Simulation summary

1L-PtSeS/1L-PtTeS by r²SCAN+rVV10 with HSE06 band edges => ΔEc (top layer relative to the bottom layer) 0.595 eV